r²SCAN run on Nb2Ca7O12 in No. 155, (01-12) face (remark: perhaps lowered by a distortion) finished: surface energy per unit area = 1.1 J m⁻²
r²SCAN run on La4K4Cs8H3F21 in No. 2, (112) face finished: surface energy per unit area = 0.3 J m⁻²
r2SCAN+rVV10 run on Mo2SiSe2S4 in No. 35, (061) face (remark: may be polar) finished: surface energy per unit area = 0.6 J m⁻²
r2SCAN+rVV10 run on ZnMg4Se5 in No. 160, (11-20) face finished: surface energy per unit area = 0.6 J m⁻²
r2SCAN+rVV10 run on germanium disulfide in No. 82, (101) face (remark: may be polar) finished: surface energy per unit area = 0.4 J m⁻²
r²SCAN run on ZnBa2O2Te in No. 127, (102) face finished: surface energy per unit area = 0.5 J m⁻²
r²SCAN run on BeAgNaSiS4 in No. 82, (101) face (remark: may be polar) finished: surface energy per unit area = 0.4 J m⁻²
r²SCAN run on Ru2Nb2Ti3 in No. 166, (01-12) face finished: surface energy per unit area = 2.6 J m⁻²
r²SCAN run on Ni4GdLa3 in No. 156, (0001) face finished: surface energy per unit area = 0.5 J m⁻²
r2SCAN+U run on rhodium vanadate in No. 63, (011) face finished: surface energy per unit area = 1.3 J m⁻²
r2SCAN+rVV10 run on PtRuP8F24 in Cmm2, (221) surface finished: surface energy per unit area = 0.1 J m⁻²
r2SCAN+rVV10 run on PtSr4BO3N in No. 44, (210) face finished: surface energy per unit area = 0.8 J m⁻²